We ran DFT-PBEsol on Hf₃Mo₂WC₃N₃ [P31m] and found that its theoretical density is 12.50 g cm⁻³, its average nearest-neighbor distance is 2.196 angstrom, its a-axis length is 5.144 angstrom, its cell length c is 5.736 angstrom, its mean bond length at the Mo site for 6-fold coordination is 2.176 angstrom and its mean bond length at the W site for 6-fold coordination is 2.166 angstrom.